Calculated properties

According to r²SCAN, the Σ3 (11 11 -7)/(-1 -1 17)[1-10] asymmetric tilt grain boundary in fcc Al (remark: a lower structure may exist) has a radius of the largest sphere that contains no nucleus of 2.14 Å.